Calculated properties

Q: What does r2SCAN ΔSCF on r2SCAN+rVV10 geometries give for a surface Ru atom (bonded to 9 Ru, and to W of the adsorbate; 0.2 Å above the adsorbate-free surface's top heavy atom) beside the adsorbed product of the step WF5* → WF4* + F* (earlier: WF6 dissociates at its bond to F) on clean Ru(0001) (at a coverage of 0.99/nm²) (remark: its lab check passed, but had no case like this; the product may have lower forms)?
A: The Ru 3d5/2 core-level binding energy relative to E_F (calibrated against one experimental peak) is 280.02 eV, the binding energy offset of the ruthenium 3d5/2 photoemission peak from the substrate's own peak is 0.03 eV, the ΔBE_initial(Ru 3d5/2) vs. substrate peak is -0.21 eV and the Ru 3d5/2 XPS shift due to final-state effects, measured from the substrate's own peak is 0.24 eV.

Task: estimate the r2SCAN ΔSCF on r2SCAN+rVV10 geometries result for a surface Ru atom (bonded to 6 Al and 4 Ru, and to Cl of the adsorbate; level with the adsorbate-free surface's top heavy atom; one of 3 alike) beside reacted MoOCl4 (split into Cl3MoO (on Al and Ru) and Cl (on Al and Ru)) on clean RuAl(110) (at a coverage of 1.00/nm²) (remark: its lab check passed, but had no case like this; its calibration, in a metal, may not carry over; other products may be lower).
Answer: Ru 3d5/2 core-level binding energy relative to E_F (calibrated against one experimental peak) 278.62 eV